Calculated properties

Crystal  Space group  Case  expt.  Functional  Remark  Result
tetragonal O4 Sr1 W1  I4₁/amd  temperature: 300  O4 Sr1 W1 (I41/a): thermal conductivity = 3 W/(m K) (single crystal, 298 K)  Boltzmann equation in r²SCAN  -  orientationally averaged κ_lat at 300 K from r2SCAN 3.17 W/(m K); lattice contribution to the thermal conductivity along the least conducting axis at 300 K, calculated by solving the BTE with the r²SCAN functional 2.97 W/(m K); r2SCAN Boltzmann-transport lattice thermal conductivity anisotropy (highest/lowest direction) at 300 K 1.20; average phonon broadening relative to mode frequency at 300 K from the BTE with the r2SCAN functional 3.98 %; proportion of κL due to wave-like phonon tunnelling at 300 K (Boltzmann equation, r2SCAN) 8.24 %
monoclinic La1 N2 O4 Sc1 Si2  C2/c  temperature: 300  -  Boltzmann equation in r²SCAN  -  orientationally averaged κ_lat at 300 K from r2SCAN 8.2 W/(m K); lattice contribution to the thermal conductivity along the least conducting axis at 300 K, calculated by solving the BTE with the r²SCAN functional 6.79 W/(m K); r2SCAN Boltzmann-transport lattice thermal conductivity anisotropy (highest/lowest direction) at 300 K 1.48; average phonon broadening relative to mode frequency at 300 K from the BTE with the r2SCAN functional 1.19 %; proportion of κL due to wave-like phonon tunnelling at 300 K (Boltzmann equation, r2SCAN) 5.23 %
trigonal Au1 Ga9 Hf1 Pt8 Ta8  P31m  temperature: 300  -  Boltzmann equation in r²SCAN  -  orientationally averaged κ_lat at 300 K from r2SCAN 19.1 W/(m K); lattice contribution to the thermal conductivity along the least conducting axis at 300 K, calculated by solving the BTE with the r²SCAN functional 18.98 W/(m K); r2SCAN Boltzmann-transport lattice thermal conductivity anisotropy (highest/lowest direction) at 300 K 1.02; average phonon broadening relative to mode frequency at 300 K from the BTE with the r2SCAN functional 0.30 %
Sr2HgGe  Fm-3m  temperature: 300  -  Boltzmann equation in r²SCAN  -  orientationally averaged κ_lat at 300 K from r2SCAN 0.94 W/(m K); lattice contribution to the thermal conductivity along the least conducting axis at 300 K, calculated by solving the BTE with the r²SCAN functional 0.94 W/(m K); r2SCAN Boltzmann-transport lattice thermal conductivity anisotropy (highest/lowest direction) at 300 K 1.00; average phonon broadening relative to mode frequency at 300 K from the BTE with the r2SCAN functional 5.63 %; proportion of κL due to wave-like phonon tunnelling at 300 K (Boltzmann equation, r2SCAN) 13.12 %
tetragonal Al2 C1 O1  I4̄2d  temperature: 300  -  Boltzmann equation in r²SCAN  -  orientationally averaged κ_lat at 300 K from r2SCAN 41.2 W/(m K); lattice contribution to the thermal conductivity along the least conducting axis at 300 K, calculated by solving the BTE with the r²SCAN functional 38.76 W/(m K); r2SCAN Boltzmann-transport lattice thermal conductivity anisotropy (highest/lowest direction) at 300 K 1.19; average phonon broadening relative to mode frequency at 300 K from the BTE with the r2SCAN functional 0.65 %; proportion of κL due to wave-like phonon tunnelling at 300 K (Boltzmann equation, r2SCAN) 1.81 %
orthorhombic Hf1 N6 Re2 W1  Amm2  temperature: 300  -  Boltzmann equation in r²SCAN  without scattering by electrons  orientationally averaged κ_lat at 300 K from r2SCAN 47.7 W/(m K); lattice contribution to the thermal conductivity along the least conducting axis at 300 K, calculated by solving the BTE with the r²SCAN functional 23.34 W/(m K); r2SCAN Boltzmann-transport lattice thermal conductivity anisotropy (highest/lowest direction) at 300 K 2.58
tetragonal Al2 Cd1 P4 Si1  I4̄2m  temperature: 300  -  Boltzmann equation in r²SCAN  -  orientationally averaged κ_lat at 300 K from r2SCAN 22.6 W/(m K); lattice contribution to the thermal conductivity along the least conducting axis at 300 K, calculated by solving the BTE with the r²SCAN functional 21.71 W/(m K); r2SCAN Boltzmann-transport lattice thermal conductivity anisotropy (highest/lowest direction) at 300 K 1.06; average phonon broadening relative to mode frequency at 300 K from the BTE with the r2SCAN functional 0.52 %; proportion of κL due to wave-like phonon tunnelling at 300 K (Boltzmann equation, r2SCAN) 0.43 %
tetragonal Al2 Ge1 Te1  I4̄2d  temperature: 300  -  Boltzmann equation in r²SCAN  -  orientationally averaged κ_lat at 300 K from r2SCAN 22.4 W/(m K); lattice contribution to the thermal conductivity along the least conducting axis at 300 K, calculated by solving the BTE with the r²SCAN functional 21.44 W/(m K); r2SCAN Boltzmann-transport lattice thermal conductivity anisotropy (highest/lowest direction) at 300 K 1.06; average phonon broadening relative to mode frequency at 300 K from the BTE with the r2SCAN functional 0.70 %; proportion of κL due to wave-like phonon tunnelling at 300 K (Boltzmann equation, r2SCAN) 1.00 %